First-principles data

Formula; Symmetry; Case; Method; Remark; Result; lab value
ScZn2SbO6; R3; +1.2% uniaxial strain along [0001]; DD-RSH-CAM; -; calculated band gap 5.90 eV; -
calcium gallate; Cmcm; -; r²SCAN; without LO-TO splitting; highest optical phonon frequency at Γ 705 1/cm; -
La2YC3O9F3; Amm2; -; PBEsol; doubtful; electron band mass 9.22 m_0; -
La2ZnO2; I4/mmm; -; r2SCAN+SOC; -; calculated band gap 0.00 eV; -
SiSn; P-6m2; +1.6% biaxial strain in the (0001) plane; B3PW91; -; "calculated minimum direct energy gap 0.833 eV; strain energy per atom 6.267 meV atom⁻¹; average in-plane stress (σ_xx + σ_yy)/2 (tensile > 0) 2.375 GPa"; -
TaNbWSi6; Fmm2; -; PET-MAD-S 1.6 (machine-learned potential); without LO-TO splitting; highest optical phonon frequency at Γ 375 1/cm; -
TaPd; P4/mmm; -; LDA; without LO-TO splitting; highest optical phonon frequency at Γ 188 1/cm; -
CsZn4BiAs2; P4/mmm; at 2 GPa; LDA; -; lowest ω_opt(Γ) (< 0 if imaginary) -45.75 1/cm; -
LaAuPdIn; R3m; -; PBEsol; -; "lowest ω_opt(Γ) (< 0 if imaginary) 50.31 1/cm; phonon-induced electrical resistivity parallel to the basal plane at 300 K 25.85 μΩ·cm; c-axis electron-phonon resistivity at 300 K 69.47 μΩ·cm; λ_ep 0.775; electron mean free path at 300 K 4.315 nm"; -
Ga2Al2N3P; P3m1; +0.8% uniaxial strain along [1-100]; HSE06; -; calculated band gap 0.00 eV; -
W3Ta; Pmm2; -; PBEsol; -; "lowest ω_opt(Γ) (< 0 if imaginary) 99.06 1/cm; λ_ep 0.580; electron mean free path at 300 K 3.948 nm"; -
LaYGaAl; F-43m; -; PET-OMAD-S (machine-learned potential); -; bulk modulus B 59 GPa; -
Al4As3Sb; R3m; -; MACE-MPA-0 (machine-learned potential); -; formation energy from the elements -0.38 eV/atom; -
NbMo2C2; R-3m; -; PBEsol; -; atomic volume 11.8 Å³ per atom; -
RbZnScBr6; P312; -; r²SCAN; -; "density 3.593 g/cm3; ⟨d_NN⟩ 2.721 Å; lattice constant a 6.827 Å; cell length c 7.731 Å; average Sc-site bond length (6 nearest neighbors) 2.656 Å"; -
FePd5; P-62m; -; r²SCAN; doubtful: two programs disagree under PBEsol; formation energy from the elements -0.11 eV/atom; -
Hg2SnGeP4; I-4; -; CAM-B3LYP+SOC; -; calculated band gap 2.86 eV; -
MoRhPt2Al4; P4mm; -; HSE06; -; calculated band gap 0.00 eV; -
CaLa2ZrO6; R3; -; mBEEF; doubtful; hole effective mass m_h* harmonically averaged over directions 2.368 m_0; -
Hf3Te2; I4/mmm; -; rev-vdW-DF2; doubtful: it includes the strain energy of another functional's geometry; formation energy from the elements -0.59 eV/atom; -
rhombohedral perovskite lanthanum gallate; -; +3.6% biaxial strain in the (0001) plane; PET-OMat-S (machine-learned potential); -; "strain energy per atom 31.59 meV atom⁻¹; average in-plane stress (σ_xx + σ_yy)/2 (tensile > 0) 11.08 GPa"; -
CV2; P-3m1; +2.4% uniaxial strain along [11-20], other dimensions held; PET-MAD-S 1.6 (machine-learned potential); -; lowest ω_opt(Γ) (< 0 if imaginary) 208.9 1/cm; -
thallium arsenic selenide; R3m; at 0.5 GPa; HSE06; -; calculated band gap 1.26 eV; Tl3AsSe3 (R3m) at ambient pressure: band gap = 1.3 eV
GeSi2; I41/amd; +0.8% biaxial strain in the (001) plane; Tersoff (force field); -; "strain energy per atom 1.224 meV atom⁻¹; average in-plane stress (σ_xx + σ_yy)/2 (tensile > 0) 1.169 GPa"; -